Calculated properties

Meep, on r²SCAN+rVV10 with the gap of HSE06 predicts that Li8InGa7Te16 (P-4) (gap: HSE06, wavelength: 248, period: 100, width: 28, height: 150) has a wire-grid PER at 248 nm of 54.4 dB and a WGP transmission T (λ = 248 nm) of 47 %.